First-principles data

Formula  Space group  System  Functional  Remark  Equilibrium activation energy Q for diffusion via Ti vacancies in the Ti-rich limit, measured from its lowest-energy site [eV]  Si-rich equilibrium activation enthalpy of diffusion via V_Ti, with its most stable site as the zero of energy [eV]
orthorhombic TiSi  Pnma, No. 62  Fe solute, Δμi ≤ 0 and vacancy E_f ≥ 0 as the only bounds on the rich limits, no limits from other compounds  PBEsol on r2SCAN geometries  the same calculation in r2SCAN missed its lab check  8.57  4.61